rev-vdW-DF2 gives adsorbed CO on Ru(0001) with preadsorbed O at 5.9 atoms/nm² (in-plane cell area 1.02 nm²) a net QTAIM charge on the adsorbate of -0.16 e, a ΔΦ (after minus before adsorption) of 0.13 eV and a highest harmonic wavenumber of the adsorbate of 1987 cm^-1.
rev-vdW-DF2 gives Co(iPr-amd) adsorbed on Co/Si-terminated CoSi(100) (iPr-amd: N,N'-diisopropylacetamidinate) a net QTAIM charge on the adsorbate of -0.81 e, a work function change upon adsorption at one adsorbate per 1.56 nm² of -1.15 eV and a highest harmonic wavenumber of the adsorbate of 3111 cm^-1.
rev-vdW-DF2 gives BOC(CH3)(CHC(CH3)(O))/Ni(111) (remark: some starts fell apart, so it may be short-lived) a net QTAIM charge on the adsorbate of -0.43 e, a work function change upon adsorption at one adsorbate per 0.85 nm² of -0.94 eV and a highest harmonic wavenumber of the adsorbate of 3025 cm^-1.
rev-vdW-DF2 predicts that OH adsorbed on Mo(110) precovered with 2.7 CH2CHCH2 per nm² (1.12 nm² cell) has a net QTAIM charge on the adsorbate of -0.66 e, a ΔΦ (after minus before adsorption) of -0.28 eV and a highest harmonic wavenumber of the adsorbate of 3590 cm^-1.
rev-vdW-DF2 gives Ni(CH2CHCH2)Cp adsorbed on Ni/Si-terminated NiSi(111) precovered with 13.0 Si per nm² (1.16 nm² cell) a net QTAIM charge on the adsorbate of -1.10 e, a ΔΦ (after minus before adsorption) of -0.34 eV and a highest harmonic wavenumber of the adsorbate of 3113 cm^-1.
r²SCAN+rVV10 gives SiH3 adsorption on Si(100)-2×1 with a single Cl on each atom of every dimer (coverage 0.85 × 10¹⁴ cm⁻², molecular state) (remark: a self-trapped state could be lower; the gap nearly closes, so it's sensitive to the cell and method; at best metastable, as a reacted form is lower in r2SCAN+rVV10) a net atoms-in-molecules (Bader) charge on the adsorbate of 0.77 e, a ΔE_vac on adsorption of -0.80 eV and an unsigned net spin moment of the adsorbate by Hirshfeld population analysis of 0.00 μB.
r²SCAN+rVV10 predicts that GaMe3 adsorbed on β-Si3N4(0001) with 6.0 F and 6.0 NH per nm² (coverage 0.67 × 10¹⁴ cm⁻², molecular state) has a net atoms-in-molecules (Bader) charge on the adsorbate of 0.02 e and a ΔE_vac on adsorption of 0.11 eV.
r²SCAN+rVV10 predicts that EtI adsorbed on bare β-Mo2N(001) (coverage 0.69 × 10¹⁴ cm⁻², molecular state) (remark: the surface is metastable, as it has a lower form; at best metastable, as a reacted form is lower in r2SCAN+rVV10) has a net atoms-in-molecules (Bader) charge on the adsorbate of -0.21 e and a change in surface work function due to the adsorbate of -0.40 eV.
rev-vdW-DF2 gives AlH2(N(CH3)3) adsorbate on the Al-terminated (100) surface of RuAl a net QTAIM charge on the adsorbate of 0.14 e, a work function change upon adsorption at one adsorbate per 1.07 nm² of -1.32 eV and a highest harmonic wavenumber of the adsorbate of 3050 cm^-1.
rev-vdW-DF2 predicts that CCHCH2CCCHCHC on Ir(211) has a net QTAIM charge on the adsorbate of -0.99 e, a work function change upon adsorption at one adsorbate per 1.09 nm² of -0.90 eV and a highest harmonic wavenumber of the adsorbate of 3054 cm^-1.
r²SCAN+rVV10 predicts that C2H6 adsorbed on bare β-Ga2O3(010) (coverage 0.73 per nm², intact) (remark: the surface is metastable, as it has a lower form) has a net atoms-in-molecules (Bader) charge on the adsorbate of 0.06 e and a ΔE_vac on adsorption of -0.52 eV.
r²SCAN+rVV10 predicts that NbF5 adsorbed on hydroxylated α-Al2O3(0001), with 15.3 bridging OH per nm² (coverage 0.73 per nm², intact) (remark: a bond of the surface opens) has a net atoms-in-molecules (Bader) charge on the adsorbate of -0.19 e and a ΔE_vac on adsorption of 1.08 eV.
r²SCAN+rVV10 gives WCl5 adsorbate on a clean MgO(100) substrate (coverage 0.71 × 10¹⁴ cm⁻², molecular state) (remark: a bond of the surface opens) a net atoms-in-molecules (Bader) charge on the adsorbate of -0.58 e, a ΔE_vac on adsorption of 1.32 eV and an unsigned net spin moment of the adsorbate by Hirshfeld population analysis of 1.02 μB.
rev-vdW-DF2 gives cyclo[CCCHCHCH] adsorbed on Si/Ti-terminated C54-TiSi2(131) (axes a < b < c) a net QTAIM charge on the adsorbate of -1.88 e, a work function change upon adsorption at one adsorbate per 1.11 nm² of -0.18 eV and a highest harmonic wavenumber of the adsorbate of 3132 cm^-1.
r²SCAN+rVV10 predicts that H2 on O-terminated TiN(111), with 1 ML O in the next-layer N sites and 1/3 of the O atoms capped by H (coverage 1.08 × 10¹⁴ cm⁻², molecular state) (remark: an idealized termination) has a net atoms-in-molecules (Bader) charge on the adsorbate of 0.00 e and a change in surface work function due to the adsorbate of 0.02 eV.
rev-vdW-DF2 predicts that Al(iPr2AMD)(C2H5) adsorbed on NiAl(110) with mixed Al–Ni termination (iPr-amd: N,N'-diisopropylacetamidinate) has a net QTAIM charge on the adsorbate of 0.40 e, a work function change upon adsorption at one adsorbate per 1.64 nm² of -1.03 eV and a highest harmonic wavenumber of the adsorbate of 3043 cm^-1.